Al3 Pt2 (space group No. 164), off-stoichiometric, +0.2 at.% Al / RPBE + dilute-defect thermodynamics (remark: the same calculation in r2SCAN missed its lab check on diffusion in compounds) / effective activation energy of Al vacancy diffusion along the c axis at 300 °C (formation + migration): 3.24 eV / c-axis effective activation energy for diffusion mediated by Al interstitials at 300 °C, E_f + Em: 1.26 eV